paramelaconite (Cu4O3), (112) surface, terminated by a half-occupied layer of Cu2O2, with Cu2O beneath, from the bulk band edges
functional: r2SCAN
E_vac − E_VBM: 5.3 eV

monoclinic Ba1 Mo2 O14 P4 (C2/c), (010) surface, terminated by 2 O (out of 6 O), with a half-occupied layer of Ba, 2 P, 4 O (out of 6 O) and 2 O beneath, from the bulk band edges
functional: HSE06
E_vac − E_VBM: 5.2 eV